a-InGaZnO₄ (cooling rate 3 K/ps), Ga atom (bonded to 5 O; 3.70 Å from the defect) at an O vacancy holding one H (charge +1; as H on metal; the missing O was bonded to 2 Ga and 1 Zn; nearest metals Ga at 1.8 Å, Ga at 2.0 Å, Zn at 2.7 Å, Zn at 2.9 Å and Zn at 3.2 Å) | LAK on r²SCAN geometries (remark: such values missed their lab check; a learned potential made the glass) | ⁷¹Ga quadrupole coupling C_Q (eQV_zz/h): 18.0 MHz